DFT results

second intermediate on the aqueous pathway in which H2O2 keeps its O-O bond while breaking the In-O bond of the InCl2(H2O)-OIn(OH)2(H2O) cluster representing In2O3, 3 further explicit waters, etchant at 1 mol/L, a path on which the metal first binds the new group; at this point: with the bond whole and a new group other than water on the metal by B3LYP-D4/C-PCM -> In-O bond distance (bond to the leaving group) 2.175 Å